DFT results

Calculations on a neutral Ga vacancy (site 1 of 3) in InGa3Al3N7 (R3m) (42-atom cell, from the pure elements) with DFT-PBEsol yield a formation energy of 7.3 eV.
With r2SCAN+D3(BJ), we obtain for a neutral O vacancy (site 1 of 9) in MgC5P2H16O9Cl2 (P-1) (70-atom cell, from the pure elements) a formation energy of 3.5 eV.
With r2SCAN+D3(BJ), we obtain for a neutral Sb vacancy defect (site 2 of 4) in monoclinic Sb8Te3 (C2/m) (33-atom simulation cell, Sb-rich chemical potentials) a formation energy of 1.7 eV.
With DFT-PBEsol, we obtain for neutral C in an interstitial position in monoclinic Ca3MgPd8 (Cm) (36-atom simulation cell, with respect to the elemental phases) (remark: doubtful) a formation energy of 2.0 eV.